| compound | symmetry | system | theory | remark | result |
|---|---|---|---|---|---|
| bare Mo(110) | - | bis(ethylbenzene)molybdenum adsorbed on a full inhibitor layer of aniline (bound by aniline → C6H6N* + ½ H2; 2.6 per nm²), 1.54 nm² cell | r²SCAN+rVV10 | not checked against measurements; a structure isn't fully relaxed | adsorption energy of the intact molecule, negative when bound -0.94 eV |
| individual molybdenum atom adsorbed on Cu(100) with 1/4 ML of molybdenum embedded in the first atomic layer | - | - | transition-state theory on PBEsol | not checked against measurements; a lower route may have been missed; the added element's arrangement is assumed | jump rate per path along the easiest diffusion direction at 25 °C 1.9e-05 s⁻¹; jump rate per path along the easiest diffusion direction at 100 °C 0.063 s⁻¹; jump rate per path along the easiest diffusion direction at 250 °C 650 s⁻¹; jump rate per path along the easiest diffusion direction at 400 °C 110000 s⁻¹ |
| electron-impact cracking of TeO$_{2}$Cl gas to TeO$_{2}$⁺ + Cl + 2e⁻ | - | - | ωB97M-V//ωB97X-D3(BJ) | not checked against measurements | 0 K thermochemical limit for the reaction 11.98 eV |
| zinc-blende SiGe | F-43m | B on Ge's site next to interstitial H, an ordered alloy, charge -1, spin 1/2, about C3v symmetry, nucleus: Si with 4 Ge at 2.40 to 2.41 Å, 6.79 Å from the atom with the most spin, mean of 3 alike | r²SCAN on HSE06 geometries | this charge is never the stable one; probably depends on the cell's size; rough, as it's sensitive to the k-mesh; the isotropic part lacks core polarization | isotropic hyperfine constant a(²⁹Si) -9.77 MHz; anisotropic part b of the silicon-29 hyperfine interaction (where A∥ = a + 2b) -0.05 MHz |
| short-circuited Mo(110)/Hf$_{0.5}$Zr$_{0.5}$O$_{2}$(001)/Mo(110) capacitor with a polar Pca2_1 film | - | 6 cation layers, ordered cation arrangement, mismatch taken up by straining the bcc Mo, abrupt interfaces, no domain walls, P = 0 taken at cubic fluorite | TASK on r²SCAN+rVV10 geometries | the same calculation in r2SCAN+rVV10 missed its lab check; the film is so thin that its interfaces distort its middle; includes any change in the interface's bonding | n-type SBH difference between polarization states (away from minus toward the electrode) 0.15 eV |
| short-circuited WN/wz-Al$_{0.67}$Sc$_{0.33}$N/WN heterostructure (W-terminated electrodes, all layers (0001)-oriented) | - | 8 cation planes thick, ordered alloy with zigzag chains of the rarer cation, NiAs-type WN strained to fit the film, abrupt single-domain model, at the interface that the polarization points away from | r²SCAN+rVV10 | not checked against measurements | interfacial separation (outermost film cations to first electrode plane) 2.47 Å; out-of-plane buckling of the electrode's atomic layer adjacent to the film 0.07 Å; σ$_{Bader}$ (electrode half next to the interface) 3.58 e/nm²; mean N Bader charge (outermost N sites of the film) -2.00 e; maximum N–cation rumpling at the film's termination (positive for N outward) 0.88 Å |
| reaction SiCH3* → CH3* + Si* on Si-terminated C54-TiSi2(111) | - | - | rev-vdW-DF2 | this method missed its lab check; the surface itself rearranges | energy barrier for the surface reaction from the adsorbed initial state 1.36 eV |
| P21/c ZrO$_{2}$ with 6.25% of the cations replaced by C | - | unstressed, disorder represented by a single Zr$_{30}$C$_{2}$O$_{64}$ quasirandom cell | HSE | - | mean static k value at fixed strain 18.2; smallest principal component of the clamped static dielectric tensor 16.1; intermediate principal component of the static permittivity tensor (clamped) 18.9; largest principal low-frequency dielectric constant, clamped (fixed strain) 19.6 |